## O on hfac-precovered Rh(111) (1.3 hfac nm⁻²), 1.57 nm² cell, hfac: hexafluoroacetylacetonate
r2SCAN+rVV10//rev-vdW-DF2 results
remark: the same calculation in rev-vdW-DF2 missed its lab check on clean surfaces; the slab's lower magnetic state isn't used; the clean surface's cell may differ in width
weakening of adsorption relative to the clean surface (positive if weaker): 0.06 eV